DFT results

Compound & System & Functional & Remark & Result \\
\hline
amorphous In-Ga-Zn oxide (In:Ga:Zn = 4:1:1) & O atom (bonded to 4 In; 3.48 Å from the defect) at an O vacancy (charge 0; the missing O was bonded to 4 In; nearest metals In at 1.9 Å, In at 2.2 Å, In at 2.3 Å, In at 2.7 Å and In at 3.9 Å) & DFT (r2SCAN) & such values missed their lab check; a learned potential made the glass & nuclear quadrupole coupling constant C_Q of ¹⁷O -3.66 MHz; EFG tensor asymmetry 0.49 \\
amorphous In-Ga-Zn oxide (In:Ga:Zn = 1:2:1) & O atom (bonded to 1 In and 2 Ga at 1.83 to 2.21 Å), defect-free, quenched sample 5 & r2SCAN with semicore states & such values missed their lab check; a learned potential made the glass & nuclear quadrupole coupling constant C_Q of ¹⁷O 4.50 MHz \\
gallium zinc oxide (amorphous, 1 Ga per 5 Zn) & O atom (bonded to 2 Ga and 2 Zn; 3.45 Å from the defect) at interstitial H (charge -1; as H on metal; nearest metals Zn at 1.7 Å, Zn at 1.8 Å, Zn at 2.9 Å, Zn at 3.0 Å and Ga at 3.1 Å) & HSE06 on r2SCAN geometries & such values missed their lab check; a learned potential made the glass; usually not the lowest form at this charge & nuclear quadrupole coupling constant C_Q of ¹⁷O 4.16 MHz \\
amorphous In-Ga-Zn-O (In:Ga:Zn = 5:1:6) & O atom (of a hydroxyl; neighbours Zn at 1.99 Å (which has 4 O), Zn at 1.99 Å (4 O), In at 2.49 Å (4 O); H at 0.971 Å; 0.97 Å from the defect) at interstitial H (charge -1; as a hydroxyl; nearest metals Zn at 2.4 Å, Zn at 2.4 Å, In at 2.6 Å, In at 2.7 Å and Ga at 3.1 Å) & HSE06 on r2SCAN geometries & such values missed their lab check; a learned potential made the glass; it may ionize in a larger cell; metals trap two of the electrons, and in HSE06 such forms are almost never as stable as charge +1 & nuclear quadrupole coupling constant C_Q of ¹⁷O -6.35 MHz; EFG tensor asymmetry 0.47 \\
amorphous In-Ga-Zn-O (In:Ga:Zn = 1:1:2) & O atom (bonded to 1 Ga and 2 Zn; 3.37 Å from the defect) at interstitial H (charge -1; as H on metal; nearest metals Zn at 1.6 Å, Zn at 1.9 Å, Ga at 2.5 Å, Zn at 2.6 Å and Ga at 3.0 Å) & LAK on r2SCAN geometries & such values missed their lab check; a learned potential made the glass; usually not the lowest form at this charge & nuclear quadrupole coupling constant C_Q of ¹⁷O 4.77 MHz \\
indium zinc oxide (amorphous, 1 In per 2 Zn) & O atom (bonded to 2 In and 2 Zn; 3.38 Å from the defect) at interstitial H (charge +1; as a hydroxyl; nearest metals Zn at 2.4 Å, Zn at 2.5 Å, Zn at 2.6 Å, In at 2.7 Å and Zn at 3.0 Å) & LAK on r2SCAN geometries & such values missed their lab check; a learned potential made the glass & nuclear quadrupole coupling constant C_Q of ¹⁷O 1.88 MHz \\
indium gallium oxide (amorphous, 1 In per 5 Ga) & O atom (neighbours Ga at 1.81 Å (which has 4 O), Ga at 1.84 Å (4 O), Ga at 2.04 Å (3 O); 2.94 Å from the defect) at an O vacancy (charge 0; the missing O was bonded to 4 Ga; nearest metals Ga at 1.5 Å, Ga at 2.0 Å, Ga at 2.3 Å, Ga at 2.4 Å and Ga at 3.3 Å) & DFT (r2SCAN) & such values missed their lab check; a learned potential made the glass & nuclear quadrupole coupling constant C_Q of ¹⁷O 5.75 MHz; EFG tensor asymmetry 0.73 \\
amorphous In-Ga-Zn-O (In:Ga:Zn = 10:1:1) & O atom (bonded to 4 In; 3.17 Å from the defect) at an O vacancy holding one H (charge +1; as H on metal; the missing O was bonded to 3 In and 1 Zn; nearest metals In at 2.2 Å, In at 2.3 Å, Zn at 2.7 Å, In at 2.7 Å and Zn at 3.6 Å) & DFT (r2SCAN) & such values missed their lab check; a learned potential made the glass & nuclear quadrupole coupling constant C_Q of ¹⁷O 2.79 MHz; EFG tensor asymmetry 0.86 \\
amorphous In-Ga oxide (In:Ga = 2:1) & O atom (bonded to 3 In; 2.44 Å from the defect) at an O vacancy (charge +2; the missing O was bonded to 2 In and 1 Ga; nearest metals Ga at 1.9 Å, In at 2.5 Å, In at 2.8 Å, In at 3.2 Å and In at 3.6 Å) & HSE06 on r2SCAN geometries & such values missed their lab check; a learned potential made the glass; includes a lasting rearrangement of the glass & nuclear quadrupole coupling constant C_Q of ¹⁷O 3.33 MHz \\
gallium zinc oxide (amorphous, 2 Ga per 1 Zn) & O atom (bonded to 3 Ga at 1.81 to 1.96 Å), defect-free quenched configuration #7 & LAK on r2SCAN geometries & such values missed their lab check; a learned potential made the glass & nuclear quadrupole coupling constant C_Q of ¹⁷O 4.74 MHz \\
amorphous Ga2O3 & O atom (bonded to 3 Ga; 3.74 Å from the defect) at interstitial H (charge +1; as a hydroxyl; nearest metals Ga at 2.3 Å, Ga at 2.6 Å, Ga at 2.7 Å, Ga at 2.7 Å and Ga at 2.9 Å) & HSE06 on r2SCAN geometries & such values missed their lab check; a learned potential made the glass & nuclear quadrupole coupling constant C_Q of ¹⁷O 6.37 MHz \\
indium gallium oxide (amorphous, 1 In per 1 Ga) & O atom (bonded to 3 In and 1 Ga; 3.91 Å from the defect) at an O vacancy holding two H (charge +2; as one H on metal and a hydroxyl; the missing O was bonded to 2 In and 2 Ga; nearest metals Ga at 2.0 Å, In at 2.3 Å, Ga at 2.3 Å, In at 3.0 Å and In at 3.3 Å) & HSE06 on r2SCAN geometries & such values missed their lab check; a learned potential made the glass & nuclear quadrupole coupling constant C_Q of ¹⁷O -2.66 MHz \\
amorphous In-Ga-Zn-O (In:Ga:Zn = 2:1:3) & O atom (of a hydroxyl; neighbours Zn at 1.97 Å (which has 4 O), Zn at 1.97 Å (4 O), Zn at 2.10 Å (4 O); H at 0.986 Å; 0.99 Å from the defect) at interstitial H (charge +1; as a hydroxyl; nearest metals Zn at 2.4 Å, Zn at 2.5 Å, Zn at 2.6 Å, Ga at 2.9 Å and Zn at 3.2 Å) & LAK on r2SCAN geometries & such values missed their lab check; a learned potential made the glass; includes a lasting rearrangement of the glass & nuclear quadrupole coupling constant C_Q of ¹⁷O -5.34 MHz; EFG tensor asymmetry 0.43 \\
amorphous In-Ga-Zn-O (In:Ga:Zn = 1:4:1) & O atom (bonded to 3 Ga; 2.73 Å from the defect) at an O vacancy (charge +2; the missing O was bonded to 2 Ga and 1 Zn; nearest metals Ga at 1.9 Å, Zn at 2.1 Å, Ga at 2.6 Å, Ga at 3.4 Å and Ga at 3.4 Å) & HSE06 on r2SCAN geometries & such values missed their lab check; a learned potential made the glass; includes a lasting rearrangement of the glass & nuclear quadrupole coupling constant C_Q of ¹⁷O 5.87 MHz \\
amorphous In-Ga-Zn-O (In:Ga:Zn = 1:1:4) & O atom (bonded to 4 Zn at 1.93 to 2.10 Å), defect-free quenched configuration #5 & LAK on r2SCAN geometries & such values missed their lab check; a learned potential made the glass & nuclear quadrupole coupling constant C_Q of ¹⁷O 2.42 MHz \\
amorphous In-Ga-Zn-O (In:Ga:Zn = 3:1:1) & O atom (bonded to 2 In and 1 Zn; 2.70 Å from the defect) at an O vacancy holding two H (charge 0; as two H on metals; the missing O was bonded to 3 In and 1 Zn; nearest metals In at 2.1 Å, In at 2.1 Å, Zn at 2.3 Å, In at 2.5 Å and Zn at 2.9 Å) & LAK on r2SCAN geometries & such values missed their lab check; a learned potential made the glass & nuclear quadrupole coupling constant C_Q of ¹⁷O 5.18 MHz \\
gallium zinc oxide (amorphous, 1 Ga per 2 Zn) & O atom (bonded to 1 Ga and 2 Zn; 3.68 Å from the defect) at an O vacancy (charge 0; the missing O was bonded to 1 Ga and 2 Zn; nearest metals Ga at 1.5 Å, Zn at 1.5 Å, Zn at 2.1 Å, Ga at 3.2 Å and Zn at 3.4 Å) & DFT (r2SCAN) & such values missed their lab check; a learned potential made the glass; the sign means little, as η is near 1 & nuclear quadrupole coupling constant C_Q of ¹⁷O -4.25 MHz; EFG tensor asymmetry 0.97 \\
gallium zinc oxide (amorphous, 5 Ga per 1 Zn) & O atom (bonded to 2 Ga and 1 Zn; 3.39 Å from the defect) at an O vacancy holding one H (charge +1; as H on metal; the missing O was bonded to 2 Ga and 1 Zn; nearest metals Ga at 1.8 Å, Ga at 2.2 Å, Zn at 2.4 Å, Ga at 2.9 Å and Ga at 3.1 Å) & HSE06 on r2SCAN geometries & such values missed their lab check; a learned potential made the glass & nuclear quadrupole coupling constant C_Q of ¹⁷O 6.08 MHz \\
indium zinc oxide (amorphous, 5 In per 1 Zn) & O atom (bonded to 3 In; 3.91 Å from the defect) (the higher in coupling of 2 such) at interstitial H (charge -1; as a hydroxyl; nearest metals In at 2.5 Å, In at 2.6 Å, In at 2.6 Å, In at 2.8 Å and In at 2.9 Å) & HSE06 on r2SCAN geometries & such values missed their lab check; a learned potential made the glass; it may ionize in a larger cell; metals trap two of the electrons, and in HSE06 such forms are almost never as stable as charge +1 & nuclear quadrupole coupling constant C_Q of ¹⁷O 5.80 MHz \\
indium gallium oxide (amorphous, 1 In per 2 Ga) & O atom (neighbours Ga at 1.85 Å (which has 4 O), Ga at 1.88 Å (4 O), Ga at 1.97 Å (5 O); 2.89 Å from the defect) at interstitial H (charge -1; as H on metal; nearest metals Ga at 1.7 Å, In at 1.9 Å, Ga at 3.0 Å, Ga at 3.3 Å and In at 3.3 Å) & HSE06 on r2SCAN geometries & such values missed their lab check; a learned potential made the glass; usually not the lowest form at this charge & nuclear quadrupole coupling constant C_Q of ¹⁷O 5.77 MHz; EFG tensor asymmetry 0.59 \\
amorphous In-Ga-Zn-O (In:Ga:Zn = 3:2:1) & O atom (bonded to 1 In and 3 Zn; 3.98 Å from the defect) at interstitial H (charge +1; as a hydroxyl; nearest metals In at 2.6 Å, In at 2.6 Å, Ga at 2.6 Å, Ga at 2.7 Å and In at 3.0 Å) & DFT (r2SCAN) & such values missed their lab check; a learned potential made the glass & nuclear quadrupole coupling constant C_Q of ¹⁷O -1.94 MHz; EFG tensor asymmetry 0.78 \\
gallium zinc oxide (amorphous, 1 Ga per 1 Zn) & O atom (bonded to 2 Ga and 1 Zn; 2.47 Å from the defect) at interstitial H (charge -1; as a hydroxyl; nearest metals Zn at 2.2 Å, Ga at 2.5 Å, Zn at 2.5 Å, Zn at 2.7 Å and Ga at 3.0 Å) & LAK on r2SCAN geometries & such values missed their lab check; a learned potential made the glass; metals trap two of the electrons; the sign means little, as η is near 1 & nuclear quadrupole coupling constant C_Q of ¹⁷O 4.15 MHz \\
amorphous In-Ga-Zn-O (In:Ga:Zn = 1:3:2) & O atom (bonded to 1 In, 1 Ga and 2 Zn; 3.62 Å from the defect) at interstitial H (charge -1; as H on metal; nearest metals Ga at 1.6 Å, Zn at 1.8 Å, Ga at 3.1 Å, In at 3.2 Å and Ga at 3.3 Å) & HSE06 on r2SCAN geometries & such values missed their lab check; a learned potential made the glass; usually not the lowest form at this charge & nuclear quadrupole coupling constant C_Q of ¹⁷O 2.48 MHz \\
indium zinc oxide (amorphous, 1 In per 3 Zn) & O atom (bonded to 4 Zn at 1.94 to 2.04 Å), defect-free quenched configuration #7 & r2SCAN with semicore states & such values missed their lab check; a learned potential made the glass & nuclear quadrupole coupling constant C_Q of ¹⁷O -1.62 MHz \\
amorphous In2O3 & O atom (bonded to 4 In at 2.09 to 2.22 Å), defect-free, quenched sample 5 & LAK on r2SCAN geometries & such values missed their lab check; a learned potential made the glass & nuclear quadrupole coupling constant C_Q of ¹⁷O -0.81 MHz \\
indium zinc oxide (amorphous, 2 In per 1 Zn) & O atom (bonded to 4 In at 2.13 to 2.28 Å), defect-free quenched configuration #5 & LAK on r2SCAN geometries & such values missed their lab check; a learned potential made the glass & nuclear quadrupole coupling constant C_Q of ¹⁷O 2.29 MHz \\
amorphous In-Ga-Zn-O (In:Ga:Zn = 2:1:2) & O atom (bonded to 2 In and 1 Zn; to 2 In, 1 Ga and 1 Zn without the defect; 3.42 Å from the defect) at interstitial H (charge -1; as a hydroxyl; nearest metals In at 2.6 Å, In at 2.7 Å, Ga at 2.7 Å, In at 2.8 Å and In at 3.0 Å) & DFT (r2SCAN) & such values missed their lab check; a learned potential made the glass; it may ionize in a larger cell; metals trap two of the electrons, and in HSE06 such forms are almost never as stable as charge +1; includes a lasting rearrangement of the glass & nuclear quadrupole coupling constant C_Q of ¹⁷O 4.50 MHz; EFG tensor asymmetry 0.66 \\
amorphous InGaZnO$_{4}$ with a low mass density of 5.24 g cm⁻³ & O atom (bonded to 2 In and 2 Zn; 3.73 Å from the defect) at interstitial H (charge +1; as a hydroxyl; nearest metals Zn at 2.5 Å, In at 2.7 Å, Zn at 3.0 Å, Zn at 3.1 Å and Ga at 3.4 Å) & LAK on r2SCAN geometries & such values missed their lab check; a learned potential made the glass; includes a lasting rearrangement of the glass & nuclear quadrupole coupling constant C_Q of ¹⁷O 1.90 MHz \\
indium gallium oxide (amorphous, 3 In per 1 Ga) & O atom (bonded to 2 In and 1 Ga; 2.57 Å from the defect) (the higher in coupling of 2 such) at interstitial H (charge +1; as a hydroxyl; nearest metals In at 2.7 Å, In at 2.7 Å, In at 2.8 Å, Ga at 3.1 Å and In at 3.5 Å) & DFT (r2SCAN) & such values missed their lab check; a learned potential made the glass & nuclear quadrupole coupling constant C_Q of ¹⁷O 6.22 MHz; EFG tensor asymmetry 0.32 \\
amorphous In-Ga-Zn-O (In:Ga:Zn = 2:3:1) & O atom (bonded to 2 In and 1 Ga; 2.67 Å from the defect) at interstitial H (charge -1; as a hydroxyl; nearest metals Ga at 2.5 Å, In at 2.6 Å, In at 2.7 Å, In at 3.0 Å and In at 3.2 Å) & HSE06 on r2SCAN geometries & such values missed their lab check; a learned potential made the glass; it may ionize in a larger cell; metals trap two of the electrons, and in HSE06 such forms are almost never as stable as charge +1 & nuclear quadrupole coupling constant C_Q of ¹⁷O 4.87 MHz \\